DFT results

| Crystal | Symmetry | System | Functional | Remark | E_form [eV/atom] |
|---|---|---|---|---|---|
| Nb7S12 | C2/m | 2D sheet, 1 monolayer | vdW-DF3-opt2 | doubtful: it includes the strain energy of another functional's geometry | -1.26 |
| Nb3Ge2 | P4/mbm | - | HSE06 hybrid DFT | doubtful: it includes the strain energy of another functional's geometry | -0.56 |
| Ca6IrAg5 | Cmmm | - | N12 | doubtful: it includes the strain energy of another functional's geometry | -0.17 |
| ZrTe2 | R-3m | 2D sheet, 1 monolayer | HSE06+D3(BJ) | doubtful: it includes the strain energy of another functional's geometry | -0.83 |
| Ba2MgBi2 | Cmc2_1 | - | r2SCAN+SOC | doubtful: it includes the strain energy of another functional's geometry | -1.00 |
| Ta4Mo3Ir | Pmmm | - | r2SCAN meta-GGA | - | -0.36 |
| Sr2SnO4 | P42/ncm | - | DFT-LDA | doubtful: it includes the strain energy of another functional's geometry | -2.75 |
| Sr2AgB2S6 | C2/m | - | WC | - | -1.00 |
| SbAs3Ag4Se8 | R-3m | - | r2SCAN+D3(BJ) | - | -0.12 |
| HfZrNb2Sn2 | I4mm | - | SOGGA | doubtful: it includes the strain energy of another functional's geometry | -0.43 |
| FeCo2Pt5Ni2 | P4/mmm | - | GGA-PBEsol | - | -0.11 |
| NaTaOCl4 | C2/m | - | r2SCAN+rVV10 | - | -2.08 |
| TiMo2S6 | Cm | - | HSE06+D3(BJ) | doubtful: it includes the strain energy of another functional's geometry | -1.12 |
| Zr6IrSb2 | P-62m | - | GGA-PBEsol | - | -0.74 |
| Ca4Sb2N | I4/mmm | - | r2SCAN meta-GGA | - | -1.18 |
| Mg2Cd4Te3Se3 | P1 | - | r2SCAN+rVV10 | doubtful: it includes the strain energy of another functional's geometry | -0.81 |